Relaxed structures from a DFT study of a free-standing (100) film of 6 cation layers cut from non-polar orthorhombic (Pbcn) Hf0.5Zr0.5O2; indexed on a 4.9 × 5.7 × 5.2 Å cell, Hf and Zr in alternate planes, with 1 HF taken up on each face per 30 Å² cell

They can include metastable forms, forms that only their symmetry keeps from distorting, and reference structures, such as a clean host or a free molecule. Many lattices were held, and may come from another functional. Learned potentials proposed many of the starting structures, and made any amorphous part.

A film (2 F, 2 H, 6 Hf, 24 O and 6 Zr atoms), relaxed in r2SCAN+rVV10:
40
Lattice="5.2088 0 0 0 5.6945 0 0 0 29.4" pbc="T T F"
H 3.379 4.372 7.003
F 3.467 2.57 7.193
O 0.313 0.337 7.409
O 2.936 5.131 7.412
Zr 4.014 1.065 8.351
Hf 1.326 4.874 8.677
O 2.238 0.644 9.617
O 4.89 2.339 9.77
O 4.84 5.216 9.77
O 2.217 3.442 9.864
Hf 1.277 1.854 10.99
Zr 3.903 3.896 10.978
O 3 2.231 12.072
O 0.401 3.423 12.121
O 0.421 0.604 12.359
O 2.993 5.092 12.358
Zr 3.909 1.06 13.463
Hf 1.309 4.669 13.469
O 2.223 0.562 14.612
O 4.831 5.101 14.573
O 4.831 2.254 14.83
O 2.223 3.409 14.791
Hf 1.309 1.822 15.933
Zr 3.909 3.907 15.939
O 2.993 2.245 17.045
O 0.421 3.452 17.044
O 0.401 0.576 17.282
O 3 5.079 17.331
Zr 3.903 1.049 18.425
Hf 1.278 4.702 18.412
O 2.217 0.595 19.539
O 4.84 2.369 19.633
O 4.89 5.186 19.632
O 2.239 3.492 19.786
Hf 1.327 2.027 20.725
Zr 4.015 3.913 21.052
O 2.936 2.285 21.991
O 0.314 3.185 21.993
F 3.475 5.42 22.211
H 3.381 1.525 22.397

A film (2 F, 2 H, 6 Hf, 24 O and 6 Zr atoms), relaxed in r2SCAN+rVV10:
40
Lattice="5.2088 0 0 0 5.6945 0 0 0 29.4" pbc="T T F"
H 3.384 4.377 6.985
F 3.466 2.574 7.177
O 0.321 0.344 7.392
O 2.944 5.137 7.396
Zr 4.022 1.071 8.333
Hf 1.334 4.88 8.661
O 2.247 0.649 9.601
O 4.898 2.346 9.752
O 2.224 3.448 9.848
O 4.847 5.223 9.752
Hf 1.284 1.86 10.973
Zr 3.91 3.903 10.961
O 3.007 2.236 12.055
O 0.408 3.43 12.102
O 0.426 0.607 12.339
O 3.003 5.094 12.346
Zr 3.917 1.067 13.446
Hf 1.315 4.675 13.453
O 2.227 0.572 14.587
O 4.844 5.116 14.569
O 4.85 2.268 14.8
O 2.226 3.421 14.782
Hf 1.315 1.819 15.923
Zr 3.915 3.905 15.917
O 3.03 2.223 16.997
O 0.416 3.447 17.036
O 0.43 0.62 17.315
O 3.002 5.112 17.295
Zr 3.892 1.033 18.418
Hf 1.305 4.666 18.403
O 2.236 3.253 19.544
O 4.863 5.111 19.5
O 2.317 0.433 19.691
O 4.836 2.236 19.807
Zr 3.868 3.751 20.737
Hf 1.376 1.82 20.975
O 0.327 3.409 21.95
O 2.866 2.577 21.969
F 0.745 0.358 22.126
H 0.769 4.131 22.415

A film (2 F, 2 H, 6 Hf, 24 O and 6 Zr atoms), relaxed in r2SCAN+rVV10:
40
Lattice="5.2088 0 0 0 5.6945 0 0 0 29.5" pbc="T T F"
H 0.765 1.275 7.017
F 0.749 3.205 7.308
O 0.323 0.56 7.492
O 2.861 5.431 7.469
Hf 1.375 4.664 8.464
Zr 3.863 0.906 8.704
O 4.836 5.082 9.63
O 2.323 3.268 9.739
O 2.239 0.394 9.902
O 4.866 2.263 9.936
Hf 1.305 1.814 11.035
Zr 3.891 3.88 11.017
O 3.003 2.261 12.142
O 0.432 3.466 12.118
O 0.414 0.594 12.399
O 3.034 5.062 12.448
Zr 3.915 1.057 13.521
Hf 1.314 4.663 13.514
O 2.223 0.575 14.647
O 4.858 5.124 14.652
O 4.858 2.276 14.852
O 2.224 3.422 14.857
Hf 1.315 1.816 15.99
Zr 3.915 3.904 15.982
O 3.035 2.214 17.056
O 0.414 3.442 17.105
O 0.433 0.62 17.387
O 3.004 5.108 17.363
Zr 3.892 1.033 18.488
Hf 1.305 4.661 18.469
O 2.24 3.239 19.599
O 4.868 5.112 19.569
O 2.325 0.418 19.768
O 4.836 2.236 19.874
Zr 3.861 3.756 20.799
Hf 1.374 1.818 21.04
O 2.859 2.588 22.035
O 0.321 3.409 22.01
F 0.748 0.359 22.197
H 0.764 4.126 22.483
